Calculations on LiSrTeBr (space group No. 166) with r²SCAN+rVV10 yield an electron density of states mass of 1.5 m_e, an effective density of conduction states at 300 K of 4.5e+19 per cm³, a distance to the next conduction band of 0.25 eV, a hole mass of 1.5 m_e, a hole density of states mass of 2.9 m_e and an effective density of valence states at 300 K of 1.3e+20 per cm³.